First-principles data

Sr3Pd7Al2 (space group R-3m) by DFT-r2SCAN => average DOS within approximately ±0.4 eV of the Fermi level 0.369 states/eV per atom
Nb5Si3 (space group Fmmm), Au substituting for Si (site 2 of 3), 1 in 12 by DFT-r2SCAN => average DOS within approximately ±0.4 eV of the Fermi level 0.359 states/eV per atom
Zr3GeN (space group Cmcm), O substituting for N, 1 in 6 by HISS => average DOS within approximately ±0.4 eV of the Fermi level 0.319 states/eV per atom
α-Ta$_{5}$Si$_{3}$ by DFT-PBEsol => average DOS within approximately ±0.4 eV of the Fermi level 0.376 states/eV per atom
Zn$_{2}$AlTe$_{4}$ (space group P$\bar{4}$2m, no. 111), manganese-for-zinc substitution, 1 out of 8 by DFT (LDA) => average DOS within approximately ±0.4 eV of the Fermi level 0.457 states/eV per atom, spin polarization around the Fermi energy 19.40 %, net μ$_{spin}$ per cell 2.559 μ_B, maximum local spin moment 3.874 μ_B
CrGaAl2 (space group I4/mmm), Co substituting for Cr, 1 in 8 by DFT-PBEsol => average DOS within approximately ±0.4 eV of the Fermi level 0.366 states/eV per atom, spin polarization around the Fermi energy 19.99 %, net μ$_{spin}$ per cell 0.863 μ_B, maximum local spin moment 1.978 μ_B
CoFe (space group Pm-3m), Rh substituting for Fe, 1 in 16 by MS-PBEl => average DOS within approximately ±0.4 eV of the Fermi level 0.523 states/eV per atom, spin polarization around the Fermi energy -44.87 %, net μ$_{spin}$ per cell 72.17 μ_B, maximum local spin moment 2.896 μ_B
BaInP (space group P4/nmm, no. 129) by optB88-vdW => average DOS within approximately ±0.4 eV of the Fermi level 0.332 states/eV per atom
PdCu$_{6}$Zn (space group P$\bar{6}$m2, no. 187), silver-for-zinc substitution, 1 out of 6 by DFT-r2SCAN => average DOS within approximately ±0.4 eV of the Fermi level 0.309 states/eV per atom
NiAs-type TiSe by BEEF-vdW => average DOS within approximately ±0.4 eV of the Fermi level 0.727 states/eV per atom
MnGaGe (space group P4/nmm), Zr substituting for Mn, 12.5% Zr by DFT-PBEsol => average DOS within approximately ±0.4 eV of the Fermi level 0.500 states/eV per atom, spin polarization around the Fermi energy -2.41 %, net μ$_{spin}$ per cell 14.74 μ_B, maximum local spin moment 2.296 μ_B
La$_{3}$MnRu$_{5}$Sb$_{6}$ (space group P2, no. 3), dopants far apart by optPBE-vdW => average DOS within approximately ±0.4 eV of the Fermi level 0.756 states/eV per atom, spin polarization around the Fermi energy -12.96 %, net μ$_{spin}$ per cell 5.673 μ_B, maximum local spin moment 3.104 μ_B
VNbMo$_{2}$O$_{10}$ (space group P4mm, no. 99) by DFT-r2SCAN => average DOS within approximately ±0.4 eV of the Fermi level 0.257 states/eV per atom, spin polarization around the Fermi energy -9.93 %, maximum local spin moment 0.656 μ_B
NiAs-type AlAs, zirconium-for-aluminum substitution, 1 out of 18 by OFR2 (remark: doubtful) => average DOS within approximately ±0.4 eV of the Fermi level 0.161 states/eV per atom
Pt2AuTe3 (space group P-3m1) by SOGGA => average DOS within approximately ±0.4 eV of the Fermi level 0.413 states/eV per atom
Y$_{4}$Ru$_{3}$In (space group P4/mmm, no. 123), germanium-for-indium substitution, 1 out of 4 by DFT-r2SCAN => average DOS within approximately ±0.4 eV of the Fermi level 0.530 states/eV per atom
VNi5In (space group P4/mmm) by DFT (LDA) => average DOS within approximately ±0.4 eV of the Fermi level 0.743 states/eV per atom
Ta$_{3}$In (space group Pm$\bar{3}$n, no. 223) by vdW-DF3-opt2 => average DOS within approximately ±0.4 eV of the Fermi level 1.219 states/eV per atom
Cr3Si-type Mo$_{3}$Pt by DFT-HSE06 => average DOS within approximately ±0.4 eV of the Fermi level 0.762 states/eV per atom
Ta$_{2}$WV$_{3}$C$_{6}$ (space group P$\bar{1}$, no. 2), chromium-for-vanadium substitution (site 2 of 2), 1 out of 6 by DFT (LDA) => average DOS within approximately ±0.4 eV of the Fermi level 0.488 states/eV per atom, spin polarization around the Fermi energy 1.65 %, net μ$_{spin}$ per cell 0.479 μ_B, maximum local spin moment 0.574 μ_B
NbWS$_{4}$ (space group R3m, no. 160), selenium-for-sulfur substitution (site 3 of 8), 1 out of 24 by r2SCAN+D3(BJ) => average DOS within approximately ±0.4 eV of the Fermi level 0.353 states/eV per atom
LaPt$_{4}$Zn (space group F$\bar{4}$3m, no. 216) by rVV10 => average DOS within approximately ±0.4 eV of the Fermi level 0.401 states/eV per atom
W4Mo3 (space group R3m), neutral W vacancy (next to 1 Mo and 7 W), 28-atom cell by DFT-HSE06 => average DOS within approximately ±0.4 eV of the Fermi level 0.410 states/eV per atom
NbMo$_{3}$C$_{2}$N$_{2}$ (space group P$\bar{6}$m2, no. 187), neutral vacant molybdenum site (next to 3 C and 3 N), 32-atom supercell by r2SCAN+D3(BJ) => average DOS within approximately ±0.4 eV of the Fermi level 0.344 states/eV per atom
Sc$_{3}$Zn$_{4}$Si$_{2}$ (space group P$\bar{6}$2m, no. 189) by DFT-PBEsol => average DOS within approximately ±0.4 eV of the Fermi level 0.352 states/eV per atom, Hill shear modulus 77.96 GPa, Hill Young's modulus E$_{H}$ 187.4 GPa, elastic stiffness constant C$_{11}$ 193.8 GPa, elastic stiffness constant C$_{12}$ 49.77 GPa, elastic stiffness constant C$_{13}$ 67.17 GPa
Ni3Bi2Se2 (space group I213), P substituting for Se, 1 in 8 by optB88-vdW => average DOS within approximately ±0.4 eV of the Fermi level 0.389 states/eV per atom
Pt$_{5}$Ge (space group C2/m, no. 12) by MS-PBEl => average DOS within approximately ±0.4 eV of the Fermi level 0.796 states/eV per atom
Ti$_{2}$Si$_{3}$ (space group Fmmm, no. 69), neutral hydrogen interstitial, 30-atom supercell by HSEsol => average DOS within approximately ±0.4 eV of the Fermi level 0.258 states/eV per atom
Mg$_{3}$Si$_{2}$ (space group P4/mbm, no. 127), neutral vacant magnesium site (4-fold site), 40-atom supercell by r2SCAN+SOC => average DOS within approximately ±0.4 eV of the Fermi level 0.251 states/eV per atom
2H-TaS$_{2}$ (space group P6$_{3}$/mmc, no. 194), cadmium-for-tantalum substitution, 1 out of 8 by r2SCAN+D3(BJ) (remark: doubtful: the cells may differ in a second way, such as a distortion that only some of them made, so their differences needn't come from the stated change) => average DOS within approximately ±0.4 eV of the Fermi level 0.521 states/eV per atom
ScTiNi (space group P$\bar{6}$2m, no. 189), vanadium-for-titanium substitution, 1 out of 9 by r2SCAN+rVV10 => average DOS within approximately ±0.4 eV of the Fermi level 0.741 states/eV per atom, spin polarization around the Fermi energy 1.07 %, net μ$_{spin}$ per cell 1.053 μ_B, maximum local spin moment 1.527 μ_B
Ta$_{2}$Pb$_{2}$Se$_{3}$S (space group Cm, no. 8) by DFT-PBEsol => average DOS within approximately ±0.4 eV of the Fermi level 0.371 states/eV per atom, enthalpy of mixing ΔH$_{mix}$ from the P63/mmc end members TaPbSe$_{2}$ and TaPbS$_{2}$ 2.314 meV/atom